O at the Σ13 (431)[-111] symmetric tilt grain boundary in bcc Mo, one solute atom per 1.01 nm² / GGA-PBEsol (remark: the same calculation in r2SCAN missed its lab check) / min E_seg vs. interstitial solute in bulk Mo (E_seg < 0: segregation favored) -2.21 eV